First-principles data

MgZn2O3 (Imm2) (+3% biaxial strain in the (001) plane) was studied in rigid-ion Morse (force field), where its strain-induced change in total energy equals 3.850 meV per atom and its average of the two in-plane principal stresses (tension taken as positive) equals 1.550 GPa.

tetragonal rutile stannic oxide ((110)-plane biaxial strain: -2%) was studied in rigid-ion Morse (force field), where its strain-induced change in total energy equals 16.29 meV per atom and its average of the two in-plane principal stresses (tension taken as positive) equals -11.38 GPa.

trigonal ordered Cd$_{0.5}$Hg$_{0.5}$S$_{0.5}$Se$_{0.5}$ (P3m1, no. 156) ((0001)-plane biaxial strain: +2%) was studied in LDA, where its strain-induced change in total energy equals 5.763 meV per atom and its average of the two in-plane principal stresses (tension taken as positive) equals 1.825 GPa.

monoclinic LiCa$_4$GaAs$_4$ (Cm, no. 8) (uniaxial strain ε = +0.8% along [001]) was studied in PBE, where its strain-induced change in total energy equals 0.204 meV per atom and its uniaxial stress (+ tensile, − compressive) equals 0.338 GPa.

Within PBE, B1 lead(II) selenide (uniaxial strain ε = -3% along [111]) is found to have a strain-induced change in total energy of 3.855 meV per atom and a uniaxial stress (+ tensile, − compressive) of -1.322 GPa.

Within SCAN, hexagonal GaPb$_3$ (P6$_3$/mmc, no. 194) ((0001)-plane biaxial strain: +2%) (remark: doubtful) is found to have a strain-induced change in total energy of 5.739 meV per atom.

Within PBEsol, LuYO3 (P3m1) (-0.5% uniaxial strain along [11-20]) is found to have a strain-induced change in total energy of 0.066 meV per atom and a uniaxial stress (+ tensile, − compressive) of -0.341 GPa.

Within MACE-MPA-0 (machine-learned potential), B1 silver(I) chloride ((111)-plane biaxial strain: -3%) is found to have a strain-induced change in total energy of 3.742 meV per atom and an average of the two in-plane principal stresses (tension taken as positive) of -0.888 GPa.